Crystal; Symmetry; Method; Remark; Hole mass (harmonic mean over directions) [m_e]
K2LuGaO4; P2/m; DFT (PBEsol); doubtful; 1.458